With optB88-vdW//rev-vdW-DF2, we obtain for Ir(acac)(CO)$_2$* → Ir(CH$_3$C(O)CC(CH$_3$)O)(CO)$_2$* + H* on Ir(211) with 7.7 preadsorbed NH per nm² (1.82 nm² cell, acac: acetylacetonate) (remark: the same calculation in rev-vdW-DF2 missed its lab check on clean surfaces' barriers; the barrier may be far too high, as the path may not begin at the reactant's lowest pose) an energy of the transition state relative to the gas-phase reactant of -1.22 eV and an energy of the transition state less that on the clean surface, both relative to the gas of 1.90 eV.

Calculations on the bond-breaking step MoOCl$_3$* → MoOCl$_2$* + chlorine adatom on molybdenum (110) with a preadsorbed NH density of 10.7 nm⁻² (1.12 nm² of surface per periodic cell) with r²SCAN+rVV10//rev-vdW-DF2 (remark: the same calculation in rev-vdW-DF2 missed its lab check on clean surfaces' barriers; the layer rearranges into a higher form than its reference, and a lower one may exist) yield an energy of the transition state relative to the gas-phase reactant of -2.80 eV and an energy of the transition state less that on the clean surface, both relative to the gas of 2.78 eV.